First-principles data

ordered Mg0.75Zn0.25Te (#215) by PET-OMat-S (machine-learned potential) → energy of mixing from MgTe and ZnTe in the F-43m structure 10.59 meV/atom